Simulation summary

Calculations on Ir2 La1 Y1 Zn1 [Pmmn] (at p = 3 GPa) with BEEF-vdW yield a density of states within about 0.4 eV of the Fermi level of 0.581 states/eV per atom. With DFT (PBEsol), we obtain for Hf1 S8 Sn1 V2 [P2/m] (spin-unpolarized) a density of states within about 0.4 eV of the Fermi level of 0.644 states/eV per atom. With HSE06 hybrid DFT, we obtain for Ta1 Ti3 V6 W2 [R-3m] (R-3m ordering, 50% unlike pairs) a density of states within about 0.4 eV of the Fermi level of 1.275 states/eV per atom. With r2SCAN+D3(BJ), we obtain for Ruddlesden–Popper Sr3Ru2O7 [I4/mmm] ((110) biaxial strain, ε = -2%) a density of states within about 0.4 eV of the Fermi level of 0.236 states/eV per atom, a spin polarisation near the Fermi level of -80.30 % and a largest spin moment on one atom of 1.237 μB. Calculations on Co6 Fe3 Ni2 Pd4 [Cm] (Cm ordering, 33% unlike pairs) with HSEsol (remark: doubtful: the cells may be in different spin or electronic states, so their differences needn't come from the stated change) yield a density of states within about 0.4 eV of the Fermi level of 0.373 states/eV per atom and a spin polarisation near the Fermi level of -39.48 %. With HSEsol+SOC, we obtain for Cu1 Mg1 Rh1 Zr1 [P-42m] a density of states within about 0.4 eV of the Fermi level of 0.496 states/eV per atom. With MS-B86bl, we obtain for Sb1 Sc4 Te3 [P2/c] a density of states within about 0.4 eV of the Fermi level of 0.608 states/eV per atom. Calculations on Cr1 Pd6 Rh1 [P4/mmm] ((110) biaxial strain, ε = -3%) with r2SCAN+rVV10 (remark: doubtful) yield a density of states within about 0.4 eV of the Fermi level of 1.311 states/eV per atom and a largest spin moment on one atom of 3.335 μB. With DFT (PBEsol), we obtain for Mn5Co6Ge [Immm] (+1% uniaxial strain along [001]) a density of states within about 0.4 eV of the Fermi level of 0.661 states/eV per atom, a spin polarisation near the Fermi level of 77.54 %, a largest spin moment on one atom of 2.799 μB, an energy relative to the unstrained cell of 1.094 meV/atom and a uniaxial stress, positive in tension of 3.085 GPa. With DFT (PBEsol), we obtain for NiTi [P-3] (+2% biaxial strain in the (0001) plane, other dimensions held) a density of states within about 0.4 eV of the Fermi level of 1.250 states/eV per atom, an energy relative to the unstrained cell of 11.50 meV/atom and a mean in-plane stress, positive in tension of 6.674 GPa. With v2-sregTM, we obtain for Al2 C1 N1 Ta4 [P-31m] a density of states within about 0.4 eV of the Fermi level of 0.354 states/eV per atom. Calculations on Ba1 Ca1 Cu8 P4 [C2/m] ((100) biaxial strain, ε = -0.75%) with DFT (PBEsol) yield a density of states within about 0.4 eV of the Fermi level of 0.352 states/eV per atom, an energy relative to the unstrained cell of 0.976 meV/atom and a mean in-plane stress, positive in tension of -1.180 GPa. Calculations on Co3 Ga6 Ni2 Rh1 [I4/mmm] with DFT-LDA yield a density of states within about 0.4 eV of the Fermi level of 0.623 states/eV per atom, a spin polarisation near the Fermi level of -0.53 % and a largest spin moment on one atom of 0.086 μB. Calculations on Ba5 O14 V5 [P-3m1] with r2SCAN meta-GGA yield a density of states within about 0.4 eV of the Fermi level of 0.267 states/eV per atom, a spin polarisation near the Fermi level of 96.79 % and a largest spin moment on one atom of 2.008 μB. Calculations on B3 C5 U4 [Pmm2] (+3.6% uniaxial strain parallel to [100]) with SG4 yield a density of states within about 0.4 eV of the Fermi level of 1.237 states/eV per atom. With DFT-LDA, we obtain for In2Ga5PBi6 [R3m] a density of states within about 0.4 eV of the Fermi level of 0.153 states/eV per atom.